Calculated properties

DFT-HSE06 gives GaMg2AsN4 (Pmn21, #31) a lattice thermal conductivity along a at 300 K by the Boltzmann equation in HSE06 of 68.62 W/(m K), a lattice thermal conductivity along b at 300 K by the Boltzmann equation in HSE06 of 46.89 W/(m K), a lattice thermal conductivity along c at 300 K by the Boltzmann equation in HSE06 of 67.76 W/(m K), a free path beyond which half of the heat is carried at 300 K by the Boltzmann equation in HSE06 of 295.0 nm, a mean lattice thermal conductivity with one isotope of each element at 300 K by the Boltzmann equation in HSE06 of 63.17 W/(m K) and a share of the heat-carrying phonons' scattering that is by four-phonon collisions at 300 K by the Boltzmann equation in HSE06 of 2.0 %.
DFT-r2SCAN predicts that spinel zinc gallate (Fd-3m, #227) (gap: HSE06, wavelength: 589, thickness: 500) has a calculated Kane energy of the transition across the least direct gap of 9.28 eV.
DFT-r2SCAN predicts that Zr4WN4 (I4/m) has a formation energy of -1.5 eV per atom.
DFT-r2SCAN gives the PdHf3C (130) surface (Cmcm, #63) a surface energy of 2.0 J/m².